Simulation summary

According to transition-state theory on rev-vdW-DF2//r2SCAN+rVV10, the reaction RuCp2 → Ru(C5H5)* + C5H5* (opening one of the surface's Si-O bonds; RuCp2 = bis(cyclopentadienyl)ruthenium) on α-cristobalite SiO2(101) slab terminated with chlorine at 4.9 atoms/nm² (supercell area 1.63 nm², p_gas = 10 Pa) (remark: this method missed its lab check on sticking probabilities; other bonds change too; with estimated vibrations) has a decadic logarithm of the rate coefficient in s⁻¹ for reaction out of the adsorbed state at 250 °C of -44.3.

At the rev-vdW-DF2//r2SCAN+rVV10 level, the reaction MoH(C5H5)2* + H2 → MoH2(C5H5)2* + H* (with that H on an atom that held the fragment) on TiN(111), with a full layer of O in the places of the next N, and H on one O in three, carrying the product of O-H* + MoCp2H2 → O-MoH(C5H5)2* + H2 (0.93 nm² cell) (remark: not checked against measurements; a structure isn't fully relaxed; the precursor's own reaction is doubtful; the reference surface relaxed to a lower form) shows an activation barrier relative to the adsorbed state of 0.99 eV and an apparent activation energy relative to the separated reactants of 0.88 eV.

According to r2SCAN+rVV10, the reaction [C6H6N]* + MoO2Cl2 → Cl* + [C6H6N]MoO2Cl at a full inhibitor layer of aniline (bound by aniline → C6H6N* + H*; 1.7 per nm²) on bare amorphous HfO2 (1.19 nm² cell) (remark: not checked against measurements; one patch of a glass that a learned potential made) has an energy of the adsorbed products relative to the separated reactants of -1.08 eV and a reaction energy between isolated reactants and isolated products of -0.24 eV.

According to r2SCAN+rVV10, the reaction 2 PC8H18O3* → PC8H18O2* + PC8H17O3* + HO* at a full inhibitor layer of octylphosphonic acid (bound by OctPO3H2 → PC8H18O3* + ½ H2; 5.4 per nm²) on clean (111) surface of copper (simulation cell cross-section 1.48 nm²) (remark: this method missed its lab check on layers' densities and losses; a lower path may exist; other bonds change too) has an energy barrier of 2.62 eV.